Calculated properties

At the G0W0@ωB97X-D3(BJ)//ωB97X-D3(BJ) level, gaseous CuF(dmap) (name: (1-dimethylamino-2-propoxo)fluorocopper) (remark: not checked against measurements) shows a binding energy of occupied level 19, counted from the highest, with levels of like energy grouped of 13.7 eV, a binding energy of occupied level 20, counted from the highest, with levels of like energy grouped of 13.8 eV, a binding energy of occupied level 21, counted from the highest, with levels of like energy grouped of 13.9 eV, a binding energy of occupied level 22, counted from the highest, with levels of like energy grouped of 14.1 eV, a binding energy of occupied level 23, counted from the highest, with levels of like energy grouped of 14.2 eV and a binding energy of occupied level 24, counted from the highest, with levels of like energy grouped of 14.5 eV.
According to G0W0@ωB97X-D3(BJ)//ωB97X-D3(BJ), gaseous Cr(acac)2 (name: bis(acetylacetonato)chromium) (remark: not checked against measurements) has a binding energy of occupied level 19, counted from the highest, with levels of like energy grouped of 14.3 eV, a binding energy of occupied level 20, counted from the highest, with levels of like energy grouped of 14.6 eV, a binding energy of occupied level 21, counted from the highest, with levels of like energy grouped of 14.9 eV, a binding energy of occupied level 22, counted from the highest, with levels of like energy grouped of 15.1 eV, a binding energy of occupied level 23, counted from the highest, with levels of like energy grouped of 16.0 eV and a binding energy of occupied level 24, counted from the highest, with levels of like energy grouped of 16.3 eV.